Calculated properties

Q: What does r²SCAN give for P on O's site in beta-Ga2O3 in C2/m (on the O site with 3 Ga neighbours at a mean 1.91 Å, net spin 0 μB at charge +3 and 1 μB at charge +2, in a metastable form at charge +3) (remark: it has rearranged away from the named sites; one charge is never the lowest (negative U); from an extrapolated curve; such barriers missed their lab check, and real ones can be far lower)?
A: The non-radiative electron-capture barrier by Marcus theory, starting from charge state +3 is 0.09 eV.

Task: estimate the r²SCAN result for the (Si_i–As_Si) defect complex in diamond cubic Si in Fd-3m (net spin 1 μB at charge +2 and 0 μB at charge +1, in a metastable form at charge +1) (remark: one charge is never the lowest (negative U); it has rearranged away from the named sites; the pair isn't bound at some charges; such barriers missed their lab check, and real ones can be far lower).
Answer: non-radiative electron-capture barrier by Marcus theory, starting from charge state +2 0.19 eV, classical activation energy for hole capture at charge +1, from the CC diagram 0.01 eV and non-radiative hole-capture barrier by Marcus theory, starting from charge state +1 0.01 eV